## WSrBa2O6 (#12)
vdW-DF results
remark: doubtful: the cell and its end members may not have kept one structure
mixing energy relative to Ba3WO6 and Sr3WO6 in the C2/m structure: -64.97 meV/atom